Task: estimate the DFT (PBEsol) result for BIr₆Pa₂ in Fm-3m.
Answer: total magnetic moment per atom 0.0 μB/atom

Task: estimate the r2SCAN meta-GGA result for γ-As₂Rh₂Sr.
Answer: total magnetic moment per atom 0.0 μB/atom

Q: What does r2SCAN meta-GGA give for AgAu₅Ga in P4/mmm?
A: The total magnetic moment per atom is 0.0 μB/atom.

Q: What does r2SCAN+rVV10 give for Ti2WGa in P4/mmm?
A: The total magnetic moment per atom is 0.0 μB/atom.

Q: What does r2SCAN meta-GGA give for As₃Ge₂Si in C2/m?
A: The total magnetic moment per atom is 0.0 μB/atom.

Task: estimate the r2SCAN meta-GGA result for Be₃Cd₄P₁₆PdSn₈ in I-4.
Answer: total magnetic moment per atom 0.0 μB/atom

Task: estimate the HSE06 hybrid DFT result for BGeNaO₄ in I-4.
Answer: total magnetic moment per atom 0.0 μB/atom

Q: What does r2SCAN meta-GGA give for AlBa₃Sb₃ in Cmce?
A: The total magnetic moment per atom is 0.0 μB/atom.

Q: What does r2SCAN meta-GGA give for Al₆Cu₃Ni in P3m1?
A: The total magnetic moment per atom is 0.0 μB/atom.

Q: What does DFT (PBEsol) give for S₄Y₅ in I4/m?
A: The total magnetic moment per atom is 0.0 μB/atom.

Task: estimate the r2SCAN meta-GGA result for Cu₅La₂Pd in Cmcm.
Answer: total magnetic moment per atom 0.0 μB/atom

Q: What does r2SCAN meta-GGA give for LiLaAl in Pnma?
A: The total magnetic moment per atom is 0.0 μB/atom.

Q: What does optB86b-vdW give for 3R-S₂Ta in R3m?
A: The total magnetic moment per atom is 0.0 μB/atom.

Q: What does r2SCANh give for Ba12Sr4ZrTi15O48 in R3m?
A: The total magnetic moment per atom is 0.0 μB/atom.

Q: What does r2SCAN+U give for Cu₈MnO₁₆Sr₇ in I-4m2 (remark: the magnetic order is undecided)?
A: The total magnetic moment per atom is 0.2 μB/atom.

Q: What does r2SCAN meta-GGA give for AuCu₄Gd in F-43m (remark: the magnetic order is undecided)?
A: The total magnetic moment per atom is 1.2 μB/atom.